Computed values

| Compound | Space group | System | Method | Remark | Result |
|---|---|---|---|---|---|
| oxygen vacancy in low-density amorphous InGaZnO4 (5.24 g/cm³) | - | sample #2 (168 atoms), Fermi level at the CBM, relative to ½O2 | HSE06 | a learned potential made the glass; not checked against measurements | formation energy at the most stable site (charge +2) 2.23 eV; formation energy at the most stable site (charge 0) 2.03 eV |
| amorphous phase of In-Ga-Zn-O with 1:1:2 cation stoichiometry | - | O atom (bonded to 2 In and 1 Ga at 1.92 to 2.17 Å), defect-free, melt-quenched sample 2 | r2SCAN | such values missed their lab check; a learned potential made the glass; the sign means little, as η is near 1 | quadrupole coupling C_Q of ¹⁷O 3.55 MHz; field-gradient asymmetry η 1 |
| hydroxylated (-111) surface of monoclinic HfO2 with 2.3 terminal and 2.3 bridging OH groups per nm² | - | surface O atom (bonded to 2 Hf, and to Hf of the adsorbate; 0.7 Å below the adsorbate-free surface's top heavy atom) beside the adsorbed product of the step O-H* + O-Hf(NEt2)3* → (O)2Hf(NEt2)2* + HNEt2 (earlier: Hf(NEt2)4 binds at O-H and loses NEt2 as HNEt2), coverage 0.76 × 10¹⁴ cm⁻² | PBEsol ΔSCF on r²SCAN+rVV10 geometries | its lab check passed, but had no case like this; the product may have lower forms | core-level O 1s binding energy (from the vacuum level of the adsorbate-free surface, calibrated to one measured line) 534.94 eV; core-level O 1s binding-energy shift (relative to the substrate's own line) -0.41 eV |
| Sn_Mo in the outermost atomic layer of Mo(111) | - | - | RPBE on rescaled rev-vdW-DF2 geometries | the same calculation in rev-vdW-DF2 missed its lab check on pure metals | substitution energy (Sn taken from solid α-Sn, Mo returned to solid Mo) -1.66 eV; segregation energy (from the like site 5.2 Å deep, negative if this site is favored) -2.85 eV |
| Cl⁺ fragment ion production via e⁻ + Ga(GeH3)Cl2 → Ga(GeH3)Cl + Cl⁺ + 2e⁻ in the gas phase | - | - | r²SCAN-D4//ωB97X-D3(BJ) | not checked against measurements | thermochemical threshold energy at 0 K 17.24 eV |
| IrAl | Pm-3m | free-standing 1.56 nm diameter [111] nanowire, 74 atoms per repeat, as Al37Ir37 | r2SCAN | - | density of states at the Fermi level 0.383 states/(eV atom) |
| bare Cu(111) | - | reaction Ru(dmbd)(CO)3 → Ru(dmbd)(CO)2* + CO* (Ru(dmbd)(CO)3 = tricarbonyl(2,3-dimethylbutadiene)ruthenium) at a full inhibitor layer of butanethiol (bound by BuSH → C4H9S* + ½ H2; 6.1 per nm²), less one molecule per cell,, 1.48 nm² cell, gas at 10 Pa | transition-state theory on optB88-vdW//r²SCAN+rVV10 | not checked against measurements; a higher saddle may lie on the way; from a constrained structure, not a true saddle; the inhibitors move aside, over an unknown barrier; the product can fall back, so it assumes a further step that takes 1 s; the top may be a constrained point on the way into the layer; with estimated vibrations | log10 of the net rate per site in s⁻¹, ignoring competing reactions (150 °C) -28.5; log10 of the net rate per site in s⁻¹, ignoring competing reactions (250 °C) -25.2; log10 of the net rate per site in s⁻¹, ignoring competing reactions (350 °C) -23.8 |
| N replacing O near the interface of an amorphous Al2O3 layer on amorphous InGaZnO4 | - | distance from interface 2 into the amorphous InGaZnO4: 2.7 Å | HISS | one site in one model; a metastable level in HSE06; the glass itself may hold the carrier; includes a wider rearrangement of the stack; the same calculation in HSE06 missed its lab check | transition level above valence band of amorphous InGaZnO4 (+2/+1) 2.70 eV; transition level above valence band of amorphous InGaZnO4 (+1/0) 3.35 eV |
| the gas-phase reaction SnCl2(NMe2)2 → SnCl2(NMe2) + NMe2 | - | - | a collision-limit estimate on r²SCAN-D4//PBE0-D3(BJ) | not checked against measurements | log10 of an upper bound on the high-pressure rate constant in s⁻¹ (200 °C) 1.8; log10 of an upper bound on the high-pressure rate constant in s⁻¹ (300 °C) 5.1; log10 of an upper bound on the high-pressure rate constant in s⁻¹ (400 °C) 7.4 |
| gas-phase dissociative electron attachment e⁻ + TiMeF → TiMe + F⁻ | - | - | CCSD(T)//ωB97X-D3(BJ) | not checked against measurements | thermochemical threshold energy at 0 K 3.21 eV |
| net ALD reaction MoCl4(g) + 4 SiH3N(CH3)2(g) → MoSi2(s) + 4 H2(g) + 2 SiCl2(g) + 4 HN(CH3)2(g) | - | - | ωB97M(2) with measured sublimation enthalpies and rev-vdW-DF2's formation energy of the solid | the same calculation in ωB97M-V missed its lab check | reaction enthalpy at 298 K -0.85 eV |
| an extra O atom in amorphous MoN | - | mean over cells | r²SCAN on a learned potential's geometries | a learned potential made the glass; too high, as those sites weren't relaxed in DFT | median energy of its other sites above the most stable 3.46 eV |